[RPBE//rev-vdW-DF2] the reaction Ru(Me-amd)2(CO)2* → Ru(Me-amd)(CO)2* + Me-amd* on Ru(10-15) precovered with 5.9 O per nm², 1.69 nm² cell, Me-amd: N,N'-dimethylacetamidinate (remark: the layer rearranges into a higher form than its reference, and a lower one may exist; the search may have missed a lower arrangement of the layer; it binds differently on the clean surface): energy of the transition state less that on the clean surface, both relative to the gas = 2.26 eV